Simulation summary

Within r2SCAN+rVV10, a single Cu adatom on Cu(100) with Pd in a quarter of its top layer (remark: the added element's arrangement is assumed) is found to have a dTS(ad–Cu), shortest, lowest-barrier hop of 2.27 angstrom, a saddle-point height over the outermost atom of the clean surface, lowest-energy hopping path of 1.82 angstrom, a Bader charge at the saddle point of the lowest-barrier hop of 0.09 e and a magnitude of the adatom's Hirshfeld magnetic moment (spin only) at the easiest hop's transition state of 0.00 μB.